Calculated properties

- ZnO (space group P63mc) doped with 1.2×10²¹ cm⁻³ Mo (2.78% of the Zn sublattice), ordered doping, neutral 3m-symmetry centers, lattice parameters constrained to undoped r2SCAN values, excluding spin-orbit coupling: r2SCAN (remark: not checked against measurements) calculated mean energy of the majority-spin Mo d level in the gap (above the valence band edge) 0.92 eV, calculated bottom of the majority-spin Mo d level in the gap (above the valence band edge) 0.9 eV, calculated top of the majority-spin Mo d level in the gap (above the valence band edge) 0.950 eV, filling of the majority-spin Mo d level in the gap 100 %, share on Mo of the majority-spin Mo d level in the gap 69 %